First-principles data

Formula; Symmetry; Case; Functional; Softest optical mode frequency at q = 0 (negative if unstable) [cm-1]
ScZn2LiSe4; I-42m; lattice fixed to that of LiZn2GaSe4; MACE-MPA-0 (machine-learned potential); 57.04